Calculated properties

TiCaN$_{2}$ (001) (space group Pmmn), against: water by HSE06, with the vacuum from r2SCAN => HSE06 ionization potential 3.44 eV, E$_{vac}$ − E$_{C}$ (HSE06) 1.60 eV